First-principles data

| compound | symmetry | theory | remark | enthalpy of mixing ΔH_mix from the P63mc end members ZrOTe and ZrOS [meV per atom] |
|---|---|---|---|---|
| Zr2O2TeS | Cm | SevenNet-0 (machine-learned potential) | doubtful: it includes the strain energy of another functional's geometry | 23.22 |